First-principles data

- Mg2Cd4SeS3Te2 (P1): PET-OMAD-S (machine-learned potential) B0 49 GPa
- barium lanthanum bismuth oxide (Ba₂LaBiO₆) (Fm3̄m): MACE-MPA-0+D3(BJ) (machine-learned potential) (remark: without LO-TO splitting) highest phonon wavenumber at q = 0 (without LO–TO splitting) 696 cm⁻¹
- magnesium gallium oxide (MgGa₂O₄) (Cmcm): HSE06 volume per atom 9.4 Å³ per atom
- NbTiN2 (Pmc21): PBEsol lowest zone-centre optic mode frequency (negative when imaginary) 201.7 cm⁻¹, electron-phonon mass enhancement parameter λ 0.430, 300 K electron mean free path 3.745 nm
- calcium silver germanide (CaAg₃Ge) (P4mm): r2SCAN (ρλ)_c 14.09 10⁻¹⁶ Ω m²
- Mg₄GeSiO₈ (P3m1): r2SCAN me* 0.43 m_0
- titanium vanadium carbide (TiVC) (I4̄2d): optB88-vdW N(E) within ~0.4 eV of EF 0.579 states/eV per atom
- lead titanium fluoride (PbTiF₆) (Fm3̄m), uniaxially strained by +3% along [001]: HISS theoretical E_gap 6.17 eV
- AlBNAs (R3m): r2SCAN theoretical direct gap Eg,dir 1.054 eV
- Zr2Cd3 (P4/nmm): HSE12s (remark: doubtful) N(E) within ~0.2 eV of EF 0.583 states/eV per atom
- Co2P2O7 (C2/m): rev-vdW-DF2+U net spin moment 0.54 μB per atom
- cesium strontium indium iodide (CsSrInI₆) (P312): PET-OMAD-S (machine-learned potential) ΔHf -1.27 eV/atom
- MgSnSi2Sb4 (I-4): LDA (remark: doubtful: it relaxed to a cell whose proportions differ from the given one's by over 8%) N(E) within ~0.2 eV of EF 0.303 states/eV per atom
- MoSi2-type Au₂Al, +1% biaxial strain parallel to (110): mBEEF volume per atom 16.0 Å³ per atom
- ruthenium nickel silicide (RuNi₃Si₈) (Pm3̄m): GFN1-xTB (tight binding) volume per atom 15.2 Å³ per atom
- calcium lanthanum niobium oxide (Ca₂LaNbO₆) (R3), +1% biaxial strain parallel to (0001): r2SCAN static dielectric constant 22.1; vs experiment: unstrained Ca2LaNbO6 (P21/c): static permittivity = 20.6 (ceramic, at 9.4 GHz)
- Hf2SSe3 (P-3m1): r2SCAN+rVV10 me* 0.47 m_0
- BeCd2HgTe4 (I-42m): HSE06 ΔHf -0.47 eV/atom
- YWN3 (R3c), at 5 GPa: LDA relative permittivity εr (electronic contribution, averaged over directions) 13.03, directionally averaged long-wavelength refractive index 3.610
- Mo-Co compound Mo₃Co (Pm3̄n): HSE06 (remark: doubtful) volume per atom 14.5 Å³ per atom
- TaNbW2Mo8 (P-1): PBEsol volume per atom 15.7 Å³ per atom
- lutetium chromium gold carbide (Lu₂CrAuC) (P4/mmm), at p = 4 GPa: AM05 (remark: doubtful: differences from other cells or methods may come from unequal k-meshes, smearings or other settings) max. atomic spin moment ms 2.283 Bohr magnetons
- sodium molybdenum thallium fluoride (NaMoTl₂F₆) (Fm3̄m), +2% biaxial strain parallel to (111): HSE06 unit-cell parameter a 8.776 Å, density 6.313 g/cm³, average nearest-neighbor distance 2.280 Å, minimum first-shell distance around Na 2.331 Å, maximum first-shell bond length around sodium 2.331 Å, εzz (z normal to the (111) plane) -1.873 %; vs experiment: unstrained NaMoTl2F6 (elpasolite, Fm-3m): a = 8.65 Å (powder diffraction), density = 6.45 g/cm³ (powder)
- full-Heusler MnRh₂Si: r2SCAN net spin moment 1.25 μB per atom